Hf3GaN2 [Immm] was studied in HISS+SOC, where its average DOS within approximately ±0.2 eV of the Fermi level equals 0.208 states/eV per atom.
Ni5ZrAs [No. 123] was studied in DFT-HSE06, where its average DOS within approximately ±0.2 eV of the Fermi level equals 0.340 states/eV per atom.
Within optB88-vdW, Ti3C [No. 167] is found to have an average DOS within approximately ±0.2 eV of the Fermi level of 0.892 states/eV per atom.
Within DFT-PBEsol, TiCu2P2 [No. 164] (in the Cu2HfP2 lattice) is found to have an average DOS within approximately ±0.2 eV of the Fermi level of 0.231 states/eV per atom.
Within r2SCAN+rVV10, Y4RuZn3 [P4/mmm] (on the lattice of Y4RuCu3) is found to have an average DOS within approximately ±0.2 eV of the Fermi level of 0.749 states/eV per atom.
HfFe4Si3 [No. 123] (-2% (001) biaxial strain) was studied in DFT-r2SCAN (remark: doubtful: the average over energy may be far from the value at the Fermi level itself, and can even change the other way), where its average DOS within approximately ±0.2 eV of the Fermi level equals 0.282 states/eV per atom.
Within DFT-r2SCAN, TiHfGe [No. 139] is found to have an average DOS within approximately ±0.2 eV of the Fermi level of 0.842 states/eV per atom.
AgPd3Hf2 [No. 99] (under uniaxial strain of +1% in the [001] direction, other dimensions fixed) was studied in DFT-PBEsol, where its average DOS within approximately ±0.2 eV of the Fermi level equals 0.375 states/eV per atom, its E_strained − E_unstrained equals 1.484 meV atom⁻¹ and its uniaxial tensile stress (negative in compression) equals 2.650 GPa.